r2SCAN meta-GGA predicts that a Zn atom (bonded to 4 O; to 5 O without the defect; 2.65 Å from the defect) at an O vacancy holding one H (charge +1; as H on metal; the missing O was bonded to 1 Ga and 3 Zn; nearest metals Ga at 1.9 Å, Zn at 2.1 Å, Zn at 2.7 Å, Zn at 3.3 Å and Zn at 3.4 Å) in amorphous InGaZnO4 of low density (5.53 g/cm³) (remark: not checked against measurements; a learned potential made the glass; without the cell's charged background, about 0.2 eV higher per unit of positive charge; with the core hole its sign may differ) has a Zn 1s XPS binding energy shift (initial-state approximation) referenced to the mean of all Zn sites in the defect-free film of 0.34 eV and a change in the atom's initial-state Zn 1s binding energy on introducing the defect of 0.20 eV.

r2SCAN meta-GGA predicts that a Zn atom (bonded to 4 O; to 5 O without the defect; 2.11 Å from the defect) at an O vacancy holding two H (charge +2; as one H on metal and a hydroxyl; the missing O was bonded to 2 In and 2 Zn; nearest metals Zn at 1.8 Å, Zn at 2.3 Å, In at 2.5 Å, In at 2.6 Å and Zn at 2.8 Å) in amorphous In-Zn oxide (In:Zn = 1:3) (remark: not checked against measurements; a learned potential made the glass; without the cell's charged background, about 0.2 eV higher per unit of positive charge; with the core hole its sign may differ) has a Zn 1s XPS binding energy shift (initial-state approximation) referenced to the mean of all Zn sites in the defect-free film of 0.21 eV and a change in the atom's initial-state Zn 1s binding energy on introducing the defect of 0.50 eV.